{"compound": "GeBiSbS4", "system": "two-dimensional structure, εyy = +4%, other strain components zero, y in-plane and ⊥ shortest lattice vector", "method": "vdW-DF", "energy relative to the unstrained structure [meV/atom]": 7.711, "σ2D (uniaxial, tensile positive) [N/m]": 3.023}
{"compound": "EuTe", "space_group": "Fm-3m", "system": "uniaxial [111] strain of -2%", "method": "PET-OMat-S (machine-learned potential)", "energy relative to the unstrained structure [meV/atom]": 1.724, "stress along the uniaxial loading direction (positive for tension) [GPa]": -0.759}
{"compound": "tetragonal SrC2", "space_group": "I4/mmm", "system": "+3% uniaxial strain along [110], other dimensions held", "method": "PBEsol+D4", "energy relative to the unstrained structure [meV/atom]": 4.904, "stress along the uniaxial loading direction (positive for tension) [GPa]": 2.703}
{"compound": "ordered GaSe0.25S0.75", "system": "two-dimensional structure, +0.8% in-plane uniaxial strain perpendicular to the shortest lattice vector", "method": "DFT (PBEsol)", "energy relative to the unstrained structure [meV/atom]": 0.349, "σ2D (uniaxial, tensile positive) [N/m]": 0.592}